r²SCAN run on RhZnIn (Cmcm) finished: width of the hyperbolic frequency range = 0.00 eV, average imaginary part of the interband relative permittivity (800–2500 nm) = 24
r²SCAN run on YbPtIn (P-62m) finished: width of the hyperbolic frequency range = 0.00 eV, average imaginary part of the interband relative permittivity (800–2500 nm) = 49
r²SCAN run on LaCu9Al2 (I41/amd) finished: width of the hyperbolic frequency range = 0.00 eV, average imaginary part of the interband relative permittivity (800–2500 nm) = 52
r²SCAN run on MoRu (C2/m) finished: width of the hyperbolic frequency range = 0.00 eV, average imaginary part of the interband relative permittivity (800–2500 nm) = 79